Calculated properties

formula, case, theory, remark, ⁷³Ge principal hyperfine coupling constant of smallest magnitude [MHz], germanium-73 hyperfine tensor eigenvalue with the middle absolute value [MHz], largest-magnitude principal value of the ⁷³Ge hyperfine tensor [MHz]
diamond-cubic Ge, "point defect H_i, at the measured lattice, charge 0, spin 1/2, about D3d symmetry, nucleus: Ge with 4 Ge at 2.45 Å, 9.24 Å from the atom with the most spin, mean of 6 alike", HSE06, this charge is never the stable one; probably depends on the cell's size; the isotropic part lacks core polarization, -3.16, -3.19, -3.24